We ran HSE06-D3(BJ)//r2SCAN+rVV10 on the reaction N-AlEt2* + N2H4 → N-AlEt(NHNH2)* + C2H6 (co-reactant's ligand exchange; following N-H* + AlEt3 → N-AlEt2* + C2H6; the grafted Al is bonded to one N and two NH2 of the surface) on β-Si3N4(0001) with 6.0 NH2 and 6.0 NH per nm² (1.50 nm² cell) and found that its position of the reacted slab's lowest empty electronic state relative to E_vac after release of any product gas is -1.01 eV.

When the etch step (*O)3Si(OH) + H2O(g) + H2O(g) → (*O)2Si(OH)2 + *OH + H2O(g) (H2O breaking the Si-O back bond, with a second H2O as the proton's relay) on amorphous SiO2 with 1.4 free OH per nm² (at the Si that starts bonded to O at 1.62, O at 1.64, O at 1.64 and O at 1.66 Å, whose 1.66 Å bond breaks, 1.45 nm² cell) is calculated with HSE06-D3(BJ)//r2SCAN+rVV10 (remark: one patch of a glass that a learned potential made; one site of one small amorphous model; the surface is metastable, as it has a lower form), the position of the slab's lowest empty electronic level after the step and loss of any gaseous product (vacuum level set to zero) is -1.70 eV.